Calculated properties

AlSb₃V₁₂ in Pmmm, orthorhombic by DFT (r2SCAN) → mean Bader charge on vanadium atoms 0.35 e, mean Bader charge on aluminum atoms -0.06 e, mean Bader charge on antimony atoms -1.38 e
Ga₄NiZn in I4/mcm, tetragonal by DFT (r2SCAN) → mean Bader charge on nickel atoms -0.58 e, mean Bader charge on zinc atoms 0.11 e, mean Bader charge on gallium atoms 0.12 e
Ir₂Se₃ in R3̄c, rhombohedral by DFT (r2SCAN) → mean Bader charge on iridium atoms 0.26 e, mean Bader charge on selenium atoms -0.17 e
Ga₂La₃Sc in Ibam, orthorhombic by DFT (r2SCAN) → mean Bader charge on lanthanum atoms 0.97 e, mean Bader charge on scandium atoms 1.16 e, mean Bader charge on gallium atoms -2.03 e